HfN₆Ti₅ (P2/m) by PET-OMat-S (machine-learned potential) => formation energy -1.78 eV/atom
ordered In₀.₅Al₀.₅Sb₀.₂₅P₀.₂₅As₀.₅ (Pm) by MACE-MPA-0 (machine-learned potential) => formation energy -0.29 eV/atom
NP₃Ta₂Ti₂ (I4/mmm) by PBE+rVV10L (remark: doubtful: it includes the strain energy of another functional's geometry) => formation energy -0.76 eV/atom
Zn2SSe (R3m) by DFT (LDA) (remark: doubtful: it includes the strain energy of another functional's geometry) => formation energy -0.80 eV/atom
PbGe2Si9C12 (P3m1) by PET-MAD-S 1.6 (machine-learned potential) => formation energy 0.00 eV/atom
PdSi₂Ti (P2₁/m) by PBE+rVV10L (remark: doubtful: it includes the strain energy of another functional's geometry) => formation energy -0.51 eV/atom
BiSbSeTe₂ (R3m), nanosheet, 1 layer by r²SCAN+D3(BJ) => formation energy -0.21 eV/atom
As₂CaPd₂ (I4/mmm) by r²SCAN+rVV10 (remark: doubtful: it includes the strain energy of another functional's geometry) => formation energy -0.80 eV/atom